First-principles data

monoclinic RuBaO4Br (space group C2/m); HSE06; size of the largest magnetic moment inside any ruthenium atomic sphere 0.38 μ_B; size of the largest magnetic moment inside any oxygen atomic sphere 0.12 μ_B
monoclinic KGeICl2 (space group P21/m); r2SCAN+rVV10; mean Bader basin volume V_Bader of K 21.9 Å³; mean Bader basin volume V_Bader of Ge 22.1 Å³; mean Bader basin volume V_Bader of I 46.9 Å³; mean Bader basin volume V_Bader of Cl 32.6 Å³
orthorhombic Na2NHSO3 (space group Pccn); r2SCAN; abs(C_Q) for H 0.263 MHz; highest ν_NQR(H) 0.205 MHz; electric field gradient V_zz at S -3.28 ×10²¹ V/m²; EFG asymmetry parameter η at the S site 0.24; abs(C_Q) for S 5.50 MHz; highest ν_NQR(S) 2.78 MHz
tetragonal Mn12Nb (space group I-4m2); r2SCAN; electronic density of states at the Fermi level N(E_F) 0.38 per eV per atom
Co2RhGa4 (space group I4/mmm); r2SCAN; elastic constant C11 215 GPa; elastic constant C12 132 GPa; elastic constant C13 120 GPa; elastic constant C33 210 GPa; elastic constant C44 98.4 GPa; elastic constant C66 99.7 GPa
tetragonal Ir12ZrHf3 (space group P4/mmm); r2SCAN; average net Bader charge per Hf atom 1.90 e; average net Bader charge per Zr atom 1.85 e; average net Bader charge per Ir atom -0.63 e
orthorhombic GaPtEr (space group Pnma); r2SCAN; N(E_F) including spin-orbit coupling 0.42 per eV per atom
VRu3P2 (space group Pmc21), 99Ru Mössbauer spectrum; r2SCAN; average isomer shift relative to Ru metal -0.40 mm/s